Computed values

PET-MAD-S 1.6 (machine-learned potential) gives ordered Ge0.75Si0.25 [No. 156] a lowest optical phonon frequency at Γ (imaginary shown as negative) of 72.69 cm⁻¹.